Crystal; Symmetry; System; Theory; Integrated spin magnetization in the atom's Voronoi volume [electrons]
diamond cubic Si; Fd-3m; silicon-antimony pair (Si_i–Sb_Si), charge 0, spin 1/2, about Cs symmetry, nucleus: Si with 3 Si at 2.30 to 2.34 Å and 1 Sb at 2.45 Å, part of the defect, 2.45 Å from the atom with the most spin; PBEsol on HSE06 geometries; 0.011